{"compound": "sulfur at the Σ3 (111) coherent twin boundary with a [1-10] tilt axis in fcc copper", "system": "areal solute density 1.51 atoms/nm²", "method": "GGA-PBEsol", "remark": "the same calculation in r2SCAN missed its lab check; the solute's site lies off the boundary plane", "minimum segregation energy over all sites, relative to the most stable bulk Cu site (negative if bound) [eV]": -0.02}
{"compound": "O diffusion along the coincidence interface of Cu(111) with Ta-terminated WC-type TaN(0001)", "system": "surface cell ratio 4:3, misorientation 30°, ε1 = -0.6% and ε2 = -0.6% in TaN", "method": "RPBE", "remark": "the same calculation in r2SCAN missed its lab check; an idealized interface", "E_segr vs the solute in its ground-state site in bulk Cu (<0 = bound) [eV]": -2.72}